r2SCAN run on Zn4In2O7 in P63/mmc finished: ΔEf = -1.64 eV/atom